First-principles data

[DFT-HSE06] C (Fd-3m), Sn on C's site next to a vacancy of C, charge 0, spin 1, about D3d symmetry (remark: such values missed their lab check; not corrected for spin contamination): zero-field splitting D (spin-spin part only) = 1101 MHz, size of the zero-field splitting E (spin-spin part only) = 0.00 MHz